When Ge3Hf3N8 in Imm2 is calculated with PBE (remark: doubtful: it includes the strain energy of another functional's geometry), the formation enthalpy is -0.66 eV atom⁻¹.

We ran vdW-DF2 on a (0001) film of Ni (about 10 Å thick, with Au for the outermost Ni) and found that its DOS within ~0.2 eV of EF is 1.242 states/eV per atom, its spin polarization P close to the Fermi level is -75.11 % and its max. atomic spin moment ms is 0.650 μB.

When the (001) facet of N3Sc2Y in Immm (film 9.8 angstroms in thickness) is calculated with HSEsol, the ionization energy is 4.19 eV.

We ran PET-MAD-S 1.6 (machine-learned potential) on S substituting for N in TiN in I4/mmm (under +0.75% of biaxial strain in the (001) plane, 1 in 16) and found that its energy of substitution is 2.99 eV.

When BiSbTe3 in R3m is calculated with PBE+D3(BJ), the lattice parameter a is 4.330 Å, the lattice constant c is 30.04 Å, the density is 7.287 g cm⁻³, the average distance from each atom to its closest neighbor is 3.063 Å and the mean interlayer d-spacing is 10.01 Å.

When Ba2O6SnTi in Fm-3m is calculated with PBE, the highest phonon frequency at q = 0 for the cell used in the calculation is 716.5 cm⁻¹.

We ran HSEsol on the (10-10) surface of 2H-SiC in P63mc (10.7 Å film, hydrogen-capped) and found that its ionization energy is 5.59 eV.

We ran PBE on the (010) facet of CoFe3 in Cmmm (film 5.9 angstroms in thickness) and found that its work function φ is 4.00 eV.

We ran SevenNet-0 (machine-learned potential) on O6Pb2SiSn in R-3 and found that its formation enthalpy is -1.64 eV atom⁻¹.

We ran PBE on an atomically thin sheet of CuO (remark: doubtful: the average over energy may be far from the value at the Fermi level itself, and can even change the other way) and found that its DOS within ~0.4 eV of EF is 0.435 states/eV per atom.

We ran LDA on the (100) facet of rutile GeO2 (film 11.1 angstroms in thickness) and found that its theoretical electronic band gap is 2.05 eV. When bulk GeO2 (rutile, P42/mnm) is measured, the band gap is 4.68 eV.

We ran r²SCAN on a neutral Cd vacancy (site 1 of 2) in BaSrCd4P4 in C2/m (30-atom cell, from the pure elements) and found that its energy of formation is 2.56 eV.